Simulation summary

At the revPBE+D3(BJ) level, Al5GaAs6 [P31m] (remark: doubtful: it includes the strain energy of another functional's geometry) shows a ΔH_mix relative to GaAs (P63mc) and AlAs (P63mc) of 1.745 meV per atom. At the LDA level, AlGaAs2 [Cm] shows a ΔH_mix relative to GaAs (P63mc) and AlAs (P63mc) of 2.909 meV per atom. According to MACE-MPA-0 (machine-learned potential), ordered Al0.25Ga0.75As [Cm] has a ΔH_mix relative to GaAs (P63mc) and AlAs (P63mc) of -1.346 meV per atom. According to PBEsol+D3, ordered Al0.75Ga0.25As [Cm] has a ΔH_mix relative to GaAs (P63mc) and AlAs (P63mc) of 2.105 meV per atom.